First-principles data

Hf substituting for Si complexed with C substituting for Si in low quartz (SiO$_{2}$) (charge +1, spin 1/2, about C1 symmetry, nucleus: O with 1 Si at 1.68 Å, with the most spin) was studied in PBEsol on HSE06 geometries, where its a$_{iso}$(¹⁷O) equals -24.1 MHz, its anisotropic part b of the ¹⁷O hyperfine interaction (A∥ = a$_{iso}$ + 2b) equals -114 MHz, its ¹⁷O C$_{Q}$ equals -12.7 MHz and its site spin magnetisation (Voronoi-cell integration) equals 0.781 electrons.
Within r2SCAN+rVV10, an O atom (bonded to N, and to Hf of the surface) of intact adsorbed N2O on hydroxylated m-HfO$_{2}$(001) at a bridging OH coverage of 7.6 nm⁻² (adsorption density 0.95 nm⁻²) is found to have a bond distance R(O–N) of 1.19 Å, a length of the O-Hf bond to the substrate of 2.59 Å and a height h above the top non-H atom of the adsorbate-free slab of 1.1 Å.